Calculated properties

At the DFT (PBEsol) level, GaBN2 in P-4m2 (remark: without LO-TO splitting) shows a top optical phonon of 935 cm-1.
According to DFT (r2SCAN), HfZrB4 in P6/mmm ((10-10) in-plane biaxial strain of -3%) has a volume of 10 Å³/atom.
According to DFT (LDA), ZrSn3TeS7 in Pm (remark: doubtful: it includes the strain energy of another functional's geometry) has an energy of formation of -0.8 eV/atom.
At the MACE-MPA-0 (machine-learned potential) level, Zr3Ti3CoSeS in P-6 shows a volume of 17 Å³/atom.
At the HISS level, Fe2Ni2OsIr7 in Cmm2 (remark: doubtful) shows a volume of 14 Å³/atom.
At the hybrid DFT (HSE06) level, Ba2SrZr2PbO9 in P-3m1 shows a mean electron mass of 0.67 m_e.
At the SevenNet-0 (machine-learned potential) level, AgAu2In in Cmc2_1 (remark: doubtful: it relaxed to a cell whose proportions differ from the given one's by over 8%) shows a bulk modulus of 78 GPa.
According to mBEEF, WRh7 in Fm-3m has a volume of 14 Å³/atom.
At the DFT (PBEsol) level, In2Ga7 in P-31m shows a calculated band gap of 0.0 eV.
At the LDA+U level, LuAgS2 in I41md shows a calculated band gap of 0.7 eV.
According to TM, FeNi2B in Pnma (+1.5% biaxial strain in (001), no Poisson relaxation) has a net moment of 0.7 μB/atom.
According to r2SCAN-L, BaCu2Sb2 in P4/nmm has a density of states within about 0.2 eV of the Fermi level of 0.365 states/eV per atom.
According to vdW-DF-cx, TiPt2Al5 in I4/mmm has a volume of 15 Å³/atom.
At the BEEF-vdW level, Ca2NbO4 in I4/mmm shows a calculated band gap of 0.0 eV.
According to SevenNet-0 (machine-learned potential), ZnIrF6 in R-3 has a shear modulus (Hill average) of 15.41 GPa, a Young's modulus (Hill average) of 36.33 GPa, an elastic constant C11 of 31.55 GPa, an elastic constant C12 of -0.68 GPa, an elastic constant C13 of 20.10 GPa and an elastic constant C33 of 63.72 GPa.
According to SevenNet-0 (machine-learned potential), Pt3Rh2Al in Cmmm (fixed Pt3Cu2Al cell) has a bulk modulus of 284 GPa.
According to RS-DDH+SOC, RhTeBr in R3m has a calculated band gap of 1.1 eV.
According to DFT (PBEsol), AgAlHfSe4 in I-4 has a volume of 27 Å³/atom.
At the DFT (PBEsol) level, CrC in I41/amd shows a density of states within about 0.2 eV of the Fermi level of 0.951 states/eV per atom.
At the DFT (PBEsol) level, MgSc2S4 thiospinel (+3% axial strain along [001] at fixed cross-section) shows a lowest optical phonon at the zone centre (negative if imaginary) of 88.64 cm⁻¹, a mean electronic relative permittivity of 6.530 and a long-wavelength refractive index (mean over directions) of 2.555.
According to HSE06+BSE, MgC2 in P4_2/mnm ((001) in-plane biaxial strain of +1.6%) has a reflectance at 589 nm of 12.53 % and a refractive index at 589 nm of 2.096.
At the WC level, Ba2CaWO6 in C2/m (remark: doubtful: it includes the strain energy of another functional's geometry) shows an energy of formation of -2.9 eV/atom.
At the DFT (PBEsol) level, Y2Co5P2 in P4/mmm shows a bulk modulus of 144 GPa.
At the WC+SOC level, LiInSi in F-43m (remark: doubtful: the gap is so narrow that the bands may be crossed or inverted) shows a calculated band gap of 0.1 eV.